DFT results

[PBE+D3(BJ)] GaAs (P63/mmc): density of states within about 0.2 eV of the Fermi energy = 0.418 states/eV per atom, Fermi-surface average of v_F = 8.903 10⁵ m/s, ΔE relative to the WZ phase = 274.0 meV per atom
[PBE] hexagonal LiCdB2 (P-6m2, #187), P = 6 GPa: density of states within about 0.2 eV of the Fermi energy = 0.204 states/eV per atom, Fermi-surface average of v_F = 9.184 10⁵ m/s